compound, space group, case, theory, remark, result
clean Si(001)-(2×1) surface, -, "band of the antisymmetric Si-Cl stretch of Cl bonded to Si (one mode per cell) at the reacting site after the step SiH2Cl2(g) → SiHCl2* + H* (at the two atoms of one dimer (bare Ge and bare Ge)), A_cell = 2.4 nm²", rev-vdW-DF2, the product may have lower forms, harmonic wavenumber 543 cm-1
β-Si₃N₄(0001) surface terminated with 6.0 NH₂ and 6.0 NH per nm², -, "band of the C-H stretch of CH3 bonded to N (the highest in wavenumber of 3 such; one mode per cell) at the reacting site after the step N-H* + HfCp(NMe2)3 → N-Hf(C5H5)(NMe2)2* + HNMe2, A_cell = 1.5 nm²", r2SCAN+rVV10, such values missed their lab check in r2SCAN+rVV10; the product may have lower forms, harmonic wavenumber 3160 cm-1; anharmonic wavenumber (Morse estimate) 3038 cm-1; harmonic wavenumber with D in place of H 2332 cm-1
amorphous SiO₂ with a surface OH density of 4.1 nm⁻², -, "band of the bend of OH bonded to Si (mixed with the motion of the slab's own bonds; Si-O stretch of OH bonded to Si; the 3rd highest in wavenumber of 4 such; one mode per cell) at the reacting site before the step O-H* + SiMe3(NMe2) → O-SiMe2(NMe2)* + CH4, A_cell = 1.5 nm²", r2SCAN+rVV10, "such values missed their lab check in r2SCAN+rVV10; one small patch, and a learned potential made the glass; less sure, as it couples to atoms that were held", harmonic wavenumber 870 cm-1
monoclinic HfO2, P21/c, "N on O's site next to Y on Hf's site, charge +4, at a 3-fold site of O, C1 symmetry, local vibrational mode: the 3rd highest of 3", PBEsol at r2SCAN's lattice, "its lab check passed, but had no case like this", harmonic wavenumber 877 cm-1